Simulation summary

crystal  symmetry  functional  theoretical E_g [eV]
Y3Sc2GaN6  P3m1  DFT-r2SCAN  0.7
LiCaTiH6  F-43m  DFT (LDA)  0.0